Computed values

DFT-PBEsol gives CaCd₂P₂ in No. 164 (-1% biaxial strain in the (0001) plane) (remark: doubtful) a total (electronic + ionic) dielectric constant of 21.4.
HSE06+D3 predicts that Al₄Se₄BrClI₂ in No. 1 has a calculated band gap Eg of 2.88 eV.
r2SCAN+rVV10 gives PbZn₄S₃Se₂ in No. 44 a formation energy of -0.79 eV per atom.
CHGNet 0.3.0 (machine-learned potential) gives MgHg₂ZnTe₄ in No. 115 (+1% uniaxial strain along [001]) an atomic volume of 34.2 Å3/atom.
GW (G0W0@PBEsol) predicts that Cu₂ZnSiS₃Te in No. 9 has a calculated band gap Eg of 0.84 eV.
DFT-PBEsol predicts that RuCuAl in No. 74 (-0.5% uniaxial strain along [001]) has a D(E) averaged from about 0.2 eV below to about 0.2 eV above EF of 0.830 states/eV per atom, a spin polarization around the Fermi energy of -16.48 %, a highest spin moment of any atom of 0.464 Bohr magnetons, an E_strain of 0.292 meV per atom and a tension-positive uniaxial stress of -1.291 GPa.
DFT-HSE06 predicts that Ba₂CoLiN in No. 123 has a second-order elastic constant C33 of 221.0 GPa, a second-order elastic constant C44 of 17.65 GPa, a VRH Poisson's ratio of 0.265, a longitudinal sound velocity vl (polycrystalline) of 4.151 km s⁻¹, a polycrystalline transverse sound velocity of 2.347 km s⁻¹ and a Debye temperature derived from elastic moduli of 269.5 K.
DFT-HSE06 predicts that HfTaTi₂O₈ in No. 12 has a net magnetization of 0.08 μ_B/atom.
r2SCANh predicts that PbCd₂SSe₂ in No. 156 has a calculated band gap Eg of 0.90 eV.
DFT-PBEsol gives Sc₂C₃N₆ in No. 167 an atomic volume of 13.4 Å3/atom.
DFT-r2SCAN gives WGe₂ in No. 139 (+1.2% biaxial strain in the (110) plane) a D(E) averaged from about 0.2 eV below to about 0.2 eV above EF of 0.235 states/eV per atom, a Fermi-surface average of vF of 4.595 10⁵ m/s, an E_strain of 6.244 meV per atom and an average in-plane stress (σxx + σyy)/2 (tensile > 0) of 5.287 GPa.
OFR2 predicts that La₂PdAl in No. 123 has a formation energy of -0.49 eV per atom.
DFT-PBEsol predicts that Mn3Fe2Ni2 in Imm2 (at 20 GPa) (remark: doubtful) has a net magnetization of 0.17 μ_B/atom.
MS-B86bl gives half-Heusler ErPdSb a formation energy of -1.20 eV per atom.
rVV10 gives C₈H₆N₂O₂Se₄ in No. 2 a calculated band gap Eg of 0.44 eV.
SevenNet-l3i5 (machine-learned potential) predicts that Mn₃Co₄Ge in No. 123 (remark: doubtful: it relaxed to a cell whose proportions differ from the given one's by over 8%) has a formation energy of -0.07 eV per atom.